Computed values

With hybrid DFT (HSE06), we obtain for trigonal sodium calcium oxide (Na2CaO2) (P-3m1) a calculated direct gap E_g^dir of 4.36 eV.
With hybrid DFT (HSE06), we obtain for orthorhombic Sr3SiS4 (Pmmm) a calculated direct gap E_g^dir of 1.85 eV.
With hybrid DFT (HSE06), we obtain for LiMgAlH6 (P63) a calculated direct gap E_g^dir of 4.33 eV.
Calculations on cyclododecasulfur (sulfur) with hybrid DFT (HSE06) yield a calculated direct gap E_g^dir of 3.26 eV.
Calculations on monoclinic zinc beryllium telluride (ZnBe2Te3) (Cc) with r2SCAN+rVV10 yield a calculated direct gap E_g^dir of 2.69 eV.
Calculations on rhombohedral tristrontium aluminate (R-3) with hybrid DFT (HSE06) yield a calculated direct gap E_g^dir of 4.93 eV. When Sr3Al2O6 (Pa-3) is measured, the band gap is 6.3 eV.
With hybrid DFT (HSE06), we obtain for monoclinic ZnCrO5P (C2/c) a calculated direct gap E_g^dir of 4.31 eV, a D_calc of 4.21 g/cm³ and a signed distance to the hull of all other phases (positive above) of 61 meV per atom.
With hybrid DFT (HSE06), we obtain for trigonal radium magnesium antimonide (RaMg2Sb2) (P-3m1) a calculated direct gap E_g^dir of 1.92 eV and a calculated E_g^SOC of 1.19 eV.